Within DFT-r2SCAN, a neutral francium self-interstitial (Fr_i) in FrK2NbO4 (I-42m, no. 121) (32-atom cell, from the pure elements) is found to have a formation energy of 3.47 eV. Within DFT-r2SCAN, neutral nitrogen in an interstitial position (N_i) in Mg14InSn (P4/mmm, no. 123) (32-atom cell, from the pure elements) is found to have a formation energy of -1.74 eV. Within PET-OMAD-S (machine-learned potential), a neutral Cu vacancy in Mg3Y2Cu (R-3m) (24-atom cell, from the pure elements) is found to have a formation energy of 0.85 eV. Within WC, a neutral vacancy on the calcium sublattice (V_Ca) in CaPdO3 (Cmcm, no. 63) (30-atom cell, from the pure elements) (remark: doubtful: it includes the strain energy of another functional's geometry) is found to have a formation energy of 8.20 eV. Within DFT-r2SCAN, a neutral vacancy on the copper sublattice (V_Cu) in InAuCuBi (P3m1, no. 156) (36-atom cell, from the pure elements) is found to have a formation energy of 0.06 eV. Within DFT-PBEsol, a neutral vacancy on the phosphorus sublattice (V_P) (next to 3 As, 3 Nb and 2 Ta) in Ta2Nb2As5P3 (Cm, no. 8) (36-atom cell, from the pure elements) is found to have a formation energy of 3.06 eV. Within r2SCAN+D3(BJ), a neutral sulfur-on-platinum antisite (S_Pt) in TiPtS4 (P-3m1, no. 164) (36-atom cell, from the pure elements) is found to have a formation energy of 2.61 eV. Within OFR2, a neutral vacancy on the platinum sublattice (V_Pt) in Sc3Pt2Au (P4/mmm, no. 123) (24-atom cell, from the pure elements) (remark: doubtful: it includes the strain energy of another functional's geometry) is found to have a formation energy of 2.62 eV. Within DFT-r2SCAN, neutral oxygen in an interstitial position (O_i) in Ti5Te (Cmmm, no. 65) (36-atom cell, Ti-rich) is found to have a formation energy of -5.47 eV. A neutral Ti-on-Zr antisite (site 3 of 4) in Zr5Ti3N4 (Pmm2) (36-atom cell, from the pure elements) was studied in PET-OMat-S (machine-learned potential), where its formation energy equals -0.11 eV. Within DFT-PBEsol, neutral lithium in an interstitial position (Li_i) in Mg2Cd3Se2Te3 (Cm, no. 8) (30-atom cell, from the pure elements) (remark: doubtful) is found to have a formation energy of 0.09 eV. Within DFT-r2SCAN, a neutral strontium-on-antimony antisite (Sr_Sb) (3-fold site) in Sr3Pd4Sb4 (Pmmm, no. 47) (33-atom cell, from the pure elements) is found to have a formation energy of 1.75 eV.